Calculations on CaGe3Cl8 (space group Cm) with r2SCAN+rVV10 yield an electron band mass of 0.44 m_0.
With r²SCAN, we obtain for Ca3Al2(SeO3)6 (space group R-3c) an electron band mass of 1.70 m_0.
Calculations on GeBi2Po4 (space group R-3m) with r2SCAN+rVV10 yield an electron band mass of 0.10 m_0.
Calculations on Rb2Cu2USe4 (space group C2/m) with r2SCAN+rVV10 yield an electron band mass of 10.00 m_0.